DFT (PBE) predicts that ScAgF<sub>4</sub> (space group R-3m, no. 166) has a mean atomic volume of 13.7 Å^3/atom. r2SCAN meta-GGA gives TiSiC<sub>2</sub> (space group P3m1, no. 156) a static k value of 17.8.